Ag3PSe4 (P-43m); hybrid DFT (HSE06); formation energy: -0.15 eV per atom
Mn2AgSnS4 (I-4); DFT (r2SCAN); formation energy: -0.66 eV per atom
CuSiAsS (R3m); hybrid DFT (HSE06); formation energy: -0.38 eV per atom
Nb2Pt2GeSi (Pmc21); DFT (r2SCAN); formation energy: -0.73 eV per atom
Fe7Pt (Pmmm); DFT (r2SCAN); formation energy: -0.10 eV per atom
Hf3Sc3Ru4Ir2 (P4/mmm); hybrid DFT (HSE06); formation energy: -1.06 eV per atom
WMoS2Se2 (P-6m2); DFT (LDA); formation energy: -0.85 eV per atom
Ti3Cr2C2N3 (R3m); DFT (PBEsol); formation energy: -1.02 eV per atom
Ag2HgSiSe4 (Pmn21); WC (remark: doubtful: it includes the strain energy of another functional's geometry); formation energy: -0.22 eV per atom
CrIr2Zn (P4/mmm); MACE-MPA-0 (machine-learned potential); formation energy: -0.21 eV per atom
RuTeCl (P1); N12 (remark: doubtful: it includes the strain energy of another functional's geometry); formation energy: -0.18 eV per atom
Sn4WSe10 (R3m); BEEF-vdW (remark: doubtful: it includes the strain energy of another functional's geometry); formation energy: -0.08 eV per atom
Sr2Mg2ZnHg3Si4 (Cm), Cm ordering, 50% unlike pairs; hybrid DFT (HSE06) (remark: doubtful: it includes the strain energy of another functional's geometry); formation energy: -0.18 eV per atom
BaSi4O9 (P-6c2); TM; formation energy: -2.97 eV per atom
FeCo7 (P-6m2); AM05 (remark: doubtful: it includes the strain energy of another functional's geometry); formation energy: 0.02 eV per atom
Sn2GeC5 (Amm2); DFT (PBEsol); formation energy: 1.09 eV per atom
Si2GeC3 (Cm), Cm order with 33% unlike pairs; DFT (r2SCAN); formation energy: -0.12 eV per atom
VMnIrAu (Pmmm); DFT (PBEsol) (remark: doubtful); formation energy: -0.17 eV per atom
PdFe8Pt (Cmmm); DFT (PBEsol); formation energy: 0.06 eV per atom
InAl5NAs5 (P3m1); DFT (r2SCAN); formation energy: -0.43 eV per atom
Zr2InB (R-3m); DFT (r2SCAN); formation energy: -0.54 eV per atom
NbW2Se6 (Cm); DFT (r2SCAN) (remark: doubtful: it includes the strain energy of another functional's geometry); formation energy: -0.73 eV per atom
WNb2Ge2Si4 (C2/m); MS-B86bl (remark: doubtful: it includes the strain energy of another functional's geometry); formation energy: -0.33 eV per atom
Rb2Sb2TeSe3 (P1); WC (remark: doubtful: it includes the strain energy of another functional's geometry); formation energy: -0.60 eV per atom